DFT results

Calculations on an In atom (bonded to 5 O and 1 H; to 6 O without the defect; 1.89 Å from the defect) at an O vacancy holding two H (charge 0; as two H on metals; the missing O was bonded to 2 In and 1 Ga; nearest metals Ga at 1.8 Å, In at 2.1 Å, Zn at 3.0 Å, In at 3.2 Å and Zn at 3.4 Å) in a-In–Ga–Zn–O with cation ratio In:Ga:Zn = 5:1:6 with r2SCAN (remark: not checked against measurements; a learned potential made the glass; includes a lasting rearrangement of the glass; with the core hole its sign may differ) yield an initial-state In 1s binding energy relative to the average for indium in the defect-free film of 0.33 eV and an In 1s BE shift (initial state only, same atom, defective minus pristine) of -0.20 eV.

Calculations on an In atom (bonded to 5 O; 3.54 Å from the defect) at an O vacancy holding one H (charge -1; as H on metal; the missing O was bonded to 1 In, 1 Ga and 1 Zn; nearest metals Ga at 1.4 Å, In at 1.7 Å, Zn at 2.2 Å, Zn at 3.3 Å and In at 3.5 Å) in amorphous InGaZnO4 (a-InGaZnO4) with r2SCAN (remark: not checked against measurements; a learned potential made the glass; metals trap two of the electrons, and in HSE06 such forms are almost never as stable as charge +1; without the cell's charged background, about 0.2 eV higher per unit of positive charge; with the core hole its sign may differ) yield an initial-state In 1s binding energy relative to the average for indium in the defect-free film of 0.00 eV and an In 1s BE shift (initial state only, same atom, defective minus pristine) of 0.17 eV.

Calculations on the gas-phase dissociative ionization e⁻ + W(NtBu)(NMe2)2 → W(NtBu)(NMe2)⁺ + NMe2 + 2 e⁻ with B2GP-PLYP-D3(BJ)//ωB97X-D3(BJ) (remark: not checked against measurements; a ground state's spin is unsure) yield a reaction threshold energy from thermochemistry at 0 K of 10.23 eV.

With RPBE on rescaled r²SCAN geometries, we obtain for a free-standing 0.48 nm thick (0001) film of Mo1 P1 (P-6m2) (atomic layers: 3, termination: Mo on both faces) an electronic density of states at the Fermi energy, N(E_F) of 0.890 states/(eV atom).

With HSE06//r²SCAN+rVV10, we obtain for the reaction HF(g) → HF(surface, split or whole) on initially clean MgO(100) with 0.7 adsorbed HF molecules per nm² (simulation cell with a 1.41 nm² cross-section parallel to the surface) (remark: not checked against measurements) a mean ΔE_rxn from zero up to this coverage of -0.96 eV.

Calculations on a 4-atom Al cluster on Ru(0001), with a full layer of H in fcc hollows (lowest heaped or upright form) with r²SCAN+rVV10 yield a shortest Al-Al distance in the cluster of 2.54 angstrom, a shortest interatomic distance to H in the surface of 1.93 angstrom, a net Bader charge of the cluster of 3.43 e, a cluster net spin magnetic moment from Hirshfeld analysis of 0.5 μ_B and a cluster adhesion energy referenced to the unrelaxed gas-phase cluster in its supported shape (positive means bound) of 7.47 eV.

With ωB97M(2)//PBE0-D3(BJ), we obtain for the gas-phase reaction BCl2(NEtMe) → BCl2(NHMe) + C2H4 (remark: not checked against measurements) a reaction enthalpy ΔH_r at T = 298 K of 82.3 kJ/mol.

Calculations on the reaction OH(surface) + HCl(g) → Cl(surface) + H2O(g) on hydroxylated m-ZrO2(-111) [4.5 bridging OH nm⁻², 1.5 OH nm⁻² → Cl] (simulation cell with a 1.33 nm² cross-section parallel to the surface) with RPBE//r²SCAN+rVV10 (remark: not checked against measurements) yield a mean ΔE_rxn from zero up to this coverage of -0.52 eV and an average ΔE of reaction over the coverage range from 0.8 per nm² to the present coverage of -0.49 eV.

Calculations on a C atom (in C3H12HfN3; bonded to 2 H, N and C) of the adsorbed product of the step N-Hf(NH2)(NEtMe)2* + NH3 → N-Hf(NH2)2(NEtMe)* + HNEtMe (earlier: Hf(NEtMe)4 binds at N-H and loses NEtMe as HNEtMe, then NH3 replaces the grafted group's NEtMe with NH2, releasing HNEtMe) on β-Si3N4(0001) with 6.0 NH2 and 6.0 NH per nm² (coverage 0.67 per nm²) with r²SCAN on r²SCAN+rVV10 geometries (remark: the product may have lower forms) yield a ground-state Bader charge of C of 0.41 e, a Bader charge of C with the core hole (hole charge included) of -0.74 e and a core-hole-induced increase in the adsorbate's Bader electron count (overestimates CT) of 0.12.

With r²SCAN + Boltzmann transport with a constant relaxation time, we obtain for D011 Al3Ni (crystal structure from r2SCAN, cell edges c, a, b in order of increasing length) (remark: this method missed its lab check on Hall coefficients for a constant mean free path; a component's sign depends on the scattering that is assumed) a normal Hall coefficient at 295 K (low field along a, negative for n-type conduction) of 4.04 ×10⁻¹⁰ m³/C, an ordinary R_H at 295 K (H ∥ b, low-field limit, negative if electron-like) of -2.63 ×10⁻¹⁰ m³/C, a R_H (ordinary, B → 0, B ∥ c, T = 295 K, negative if electron-like) of 0.486 ×10⁻¹⁰ m³/C and a 295 K ordinary Hall coeff. (low field, avg. over directions, − for electrons, + for holes) of 0.634 ×10⁻¹⁰ m³/C.

Calculations on the isolated neutral Zn–Ru diatomic system (different orbitals for different spins, lowest state found) with scalar-relativistic r²SCAN yield a twice the total spin projection (2S_z) at 0.7 Å of 0.00, a twice the total spin projection (2S_z) at 0.8 Å of 0.00, a twice the total spin projection (2S_z) at 0.9 Å of 0.00, a twice the total spin projection (2S_z) at 1 Å of 0.00, a twice the total spin projection (2S_z) at 1.1 Å of 0.00 and a twice the total spin projection (2S_z) at 1.2 Å of 0.00.

Calculations on a freestanding anatase (I41/amd) TiO2 (110) slab with 6 cation layers (no adsorbates) with PBEsol on r²SCAN+rVV10 geometries (remark: not checked against measurements; these methods wrongly put other TiO2 phases below rutile) yield an energy above the bulk P42/mnm rutile phase of 540.9 meV per cation and a parent-crystal energy referenced to the bulk P42/mnm rutile phase of -63.4 meV per cation.